Calculated properties

| formula | system | functional | remark | result |
|---|---|---|---|---|
| an O vacancy near the interface of amorphous HfO2 on amorphous SiO2 (model 2) | 0.3 Å into the amorphous HfO2 from interface 1, total charge 0, reaction: the O vacancy + H2 → 2 H on its cations | r2SCAN+rVV10 | one path at one site in one model; the H2 is bound to the site; may include a change elsewhere in the stack; a doubtful saddle; no saddle lies above both ends; not checked against measurements | energy of the transition state relative to the neutral site alone and H2 in the gas 0.76 eV |
| Nb diffusion in fcc Rh (bulk) | - | r²SCAN | this method missed its lab check | activation energy including any defect formation 3.68 eV |